C₈H₅CuN₂O₂ [P2₁/c] by r2SCAN+rVV10 -> shear modulus 8.8 GPa, modulus of elasticity in tension 23.0 GPa, Poisson coefficient 0.32, calculated density 2.23 g/cc, K 18.9 GPa, universal elastic anisotropy index 2.4
Y₄Al₃ [P6/mmm] by DFT (r2SCAN) -> worst-axis resistivity scaling figure of merit ρ_0 × λ 26.0 ×10⁻¹⁶ Ω m²
Hf₂ZrRh₃ [P4/mmm] by DFT (r2SCAN) -> free-carrier plasma energy without interband screening 4.55 eV, smallest eigenvalue of the unscreened plasma frequency tensor 3.31 eV, energy of the lowest plasmon mode 12.08 eV, Q_LSP (−ε′/ε″) at 633 nm 0.15, solar absorptance of an opaque sample 41 %, daylight transmittance of a 10 nm film 33 %
La₂ZrCo₉ [R3̄m] by DFT (r2SCAN) -> calculated density 8.38 g/cc